Compound	System	Functional	Remark	Segregation energy from substitutional solution in bulk silicon (negative when the solute is bound) [eV]
B substituting for Si at the Σ3 (111)[1-10] symmetric tilt grain boundary in diamond-cubic Si	substituting on the most open Si site, charge -1, one solute atom per 1.16 nm²	r²SCAN	not checked against measurements; no finite-size charge correction	0.05